Zn2TiSnN4 (Pmn21)
functional: r²SCAN
bulk modulus B0: 163 GPa